DFT results

- AlSb, nitrogen incorporated on the antimony sublattice, neutral defects, 1 × 10²⁰ cm⁻³, 300 K, RTA: PBEsol (partly with r²SCAN force constants) + T-matrix and Boltzmann transport (remark: the same calculation in r2SCAN missed its lab check) phonon frequency (below which 50% of the heat is carried) 0.95 THz, phonon mean free path (below which 50% of the heat is carried) 760 nm
- MnCp2 adsorbed on hydroxylated α-Al2O3(0001), with 15.3 bridging OH per nm², coverage 0.73 per nm², intact: HSE06-D3//r²SCAN+rVV10 (remark: not checked against measurements) adsorption energy (negative if bound) -0.80 eV
- C vacancy near the SiO2-covered polar faces of 4H-SiC, 3.8 Å into the 4H-SiC from interface 1, the Si face, (0001), of 4H-SiC against SiO2, at a site bonded to 4 Si, Fermi level at the VBM of 4H-SiC, against graphite: r²SCAN (remark: one site in one model; not checked against measurements) formation energy (charge +2) 2.52 eV, formation energy (charge +1) 3.49 eV, formation energy (charge 0) 4.81 eV, formation energy (charge -1) 6.90 eV, formation energy (charge -2) 9.11 eV
- NH3 on the clean rutile TiO2(110) surface, adsorbed without dissociation, 0.87/nm²: r²SCAN+rVV10 shortest bond from adsorbate N to surface Ti 2.23 Å, shortest hydrogen bond (N-H···O, from the adsorbate's H to the acceptor) 2.29 Å, largest change in N-H bond length on adsorption 0.007 Å
- CH2CH2OH* dissociation to CHCH2OH* + H* at the (111) surface of iridium: harmonic transition-state theory on optB88-vdW//rev-vdW-DF2 (remark: the same calculation in rev-vdW-DF2 missed its lab check on barriers) log10 of the forward rate constant in s⁻¹ (200 °C) 8.2, log10 of the forward rate constant in s⁻¹ (300 °C) 9.0, log10 of the forward rate constant in s⁻¹ (400 °C) 9.6, log10 of the backward rate constant in s⁻¹ (300 °C, per site at unit coverages) 7.5
- tetragonal (P42/nmc) ZrO2 with Al on 12.5% of the cation sites and W on 6.25% of the cation sites, stress-free, one quasi-random Zr26Al4W2O64 cell: LDA (remark: not checked against measurements; the tetragonal cell is distorted, and is tetragonal only on average) shortest edge of the pseudocubic cell 4.995 Å, middle edge of the pseudocubic cell 5.006 Å, longest edge of the pseudocubic cell 5.145 Å
- W_i in amorphous Pd80Si20, initially placed in the largest voids and relaxed, averaged over sites: r²SCAN (remark: a learned potential made the glass) Bader charge of W (at the easiest hop's saddle) 1.05 e, Bader volume of W (at the easiest hop's saddle) 14.4 Å³, magnetic moment of W (at the easiest hop's saddle) 0.0 μB, distance from W to its nearest atom (at the easiest hop's saddle) 2.47 Å
- cubic Ge in Fd-3m, No. 227, under uniaxial tension along [111], all other stress components relaxed: r²SCAN volume change (at 1% tensile strain) 0.7 %, volume change (at 2.5% tensile strain) 1.9 %, volume change (at 5% tensile strain) 3.8 %, volume change (at 7.5% tensile strain) 5.9 %, volume change (at 10% tensile strain) 7.9 %, volume change (at 12.5% tensile strain) 10.1 %
- bare (110) face of molybdenum, reaction Mo(PhEt)2 → C16H19Mo* + H* (by C-H scission; Mo(PhEt)2 = bis(ethylbenzene)molybdenum) at a full inhibitor layer of bis(dimethylamino)dimethylsilane (bound by SiMe2(NMe2)2 → SiC6H17N2* + ½ H2; 2.0 per nm²), 1.54 nm² supercell: r²SCAN+rVV10 (remark: not checked against measurements; the inhibitors move aside, over an unknown barrier) activation barrier (from the adsorbed state) 1.48 eV
- RhCl(CO)* → RhCl* + CO* on Al/Rh-terminated RhAl(110): RPBE//rev-vdW-DF2 activation barrier from the adsorbed reactant 0.93 eV
- gaseous [Ca(NEt2)2]2: PBE0-D3(BJ) dipole moment 7.60 D, HOMO energy -4.19 eV, calculated HOMO-LUMO gap 3.01 eV, zero-point energy 1445.4 kJ/mol, standard entropy at 298 K 828 J/(mol K), harmonic wavenumber of the strongest infrared band 2879 cm-1
- β-ZrF4(100) plus one ZrF4 formula unit, reaction Zr* + 4 F* + 4 Al(CH3)3(g) → Zr(CH3)4(g) + 4 AlF(CH3)2(g) at the added Zr atom (originally bonded to 6 F), 1.54 nm² surface cell: ωB97M-V//r²SCAN+rVV10 (remark: r2SCAN+rVV10 missed its lab check on which materials etch) overall reaction energy per atom removed 3.42 eV
- Cl on O's site in amorphous In-Ga-Zn oxide (In:Ga:Zn = 2:1:1), mean over sites: HSE06 (remark: a learned potential made the glass; not checked against measurements; some of its traps are shallow in r2SCAN, and may ionise in a larger cell) transition level below conduction band (+1/-1) -0.63 eV
- the gas-phase reaction Mo(SiMe3)F5 → MoF5 + SiMe3: a collision-limit estimate on CCSD(T)//PBE0-D3(BJ) (remark: not checked against measurements) log10 of an upper bound on the high-pressure rate constant in s⁻¹ (200 °C) 2.8, log10 of an upper bound on the high-pressure rate constant in s⁻¹ (300 °C) 5.8, log10 of an upper bound on the high-pressure rate constant in s⁻¹ (400 °C) 7.8
- dissociative ionization of gaseous Sb(NH2) to Sb + NH2⁺ + 2 e⁻ by electron impact: ωB97M-V//ωB97X-D3(BJ) (remark: not checked against measurements; a ground state's spin is unsure) thermochemical threshold energy at 0 K 13.49 eV
- reaction Ru(acac)2(CO)2* → Ru(CH3C(O)CC(CH3)O)(acac)(CO)2* + H* on Al-terminated RuAl(100), acac: acetylacetonate: harmonic transition-state theory on rev-vdW-DF2 (remark: this method missed its lab check on barriers; a bond is so stretched that an adsorbate may be little more than its pieces) log10 of the backward rate constant in s⁻¹ (300 °C, per site at unit coverages) -3.8
- the gas-phase dissociative ionization e⁻ + MgH(NEtMe) → Mg(NEtMe)⁺ (rearranged) + H + 2 e⁻: CCSD(T)//ωB97X-D3(BJ) (remark: not checked against measurements) thermochemical threshold energy at 0 K 9.60 eV
- hexagonal WC in P-6m2, No. 187, randomly placed O atoms on C sites, c = 5.9/100 per lattice site, or 12% relative to C sites only, static ions, directional average: r²SCAN + Kubo-Greenwood on PBEsol geometries (remark: not checked against measurements; over 15% unsure, as the sampled cells differ) residual resistivity 14.8 μΩ cm, residual resistivity per defect concentration 2.5 μΩ cm per % of sites
- the asymmetric 77° grain boundary (1 0 0)/(3 -2 6) in MnP-type NiSi: r²SCAN excess volume per area 0.15 Å, shortest Si-Si distance 2.39 Å, shortest Si-Ni distance 2.14 Å, shortest Ni-Ni distance 2.37 Å
- amorphous indium zinc oxide with an atomic In:Zn ratio of 1:2, O vacancy (charge +1; the missing O was bonded to 2 In and 2 Zn; nearest metals Zn at 2.1 Å, Zn at 2.2 Å, In at 2.3 Å, In at 2.6 Å and Zn at 3.3 Å): r²SCAN (remark: not checked against measurements; a learned potential made the glass; it may ionize in a larger cell; this form is never the stable one in HSE06) standard deviation of the whole ESR pattern from In, Ga and H hyperfine splittings 213.6 mT, standard deviation of the whole ESR pattern from In, Ga and H hyperfine splittings (without the nucleus that adds most) 127.0 mT, participation ratio of the spin (as a share of a cell of about 160 atoms) 0.070
- surface-bound CCCC on silicon-terminated tetragonal MoSi2(112): optB88-vdW//rev-vdW-DF2 (remark: the same calculation in rev-vdW-DF2 missed its lab check) formation energy (against CH4(g) and H2(g)) 7.05 eV
- amorphous indium gallium oxide with an atomic In:Ga ratio of 3:1, O atom (neighbours Ga at 1.86 Å (which has 4 O), In at 2.16 Å (5 O), In at 2.26 Å (6 O); 2.71 Å from the defect) at an O vacancy holding one H (charge -1; as H on metal; the missing O was bonded to 2 In and 2 Ga; nearest metals Ga at 2.0 Å, In at 2.2 Å, In at 2.4 Å, Ga at 2.5 Å and Ga at 3.3 Å): LAK ΔSCF on r²SCAN geometries (remark: not checked against measurements; a learned potential made the glass; it may ionize in a larger cell; metals trap two of the electrons, and in HSE06 such forms are almost never as stable as charge +1; includes a lasting rearrangement of the glass; without the cell's charged background, about 0.2 eV higher per unit of positive charge) core-level O 1s binding-energy shift (relative to its element's mean in the defect-free film) 0.51 eV
- a 5-atom Sb cluster on bare monoclinic HfO2(-111), unreacted with the surface: rev-vdW-DF2 (remark: the same calculation in r2SCAN+rVV10 missed its lab check) energy of the heaped or upright form less the flat-lying form -0.13 eV
- gaseous WF5(OiPr)⁺, doublet, cation of: pentafluoro(isopropoxo)tungsten: ωB97X-D3(BJ) (remark: the ion is at best metastable) largest F-W-O angle 176 degrees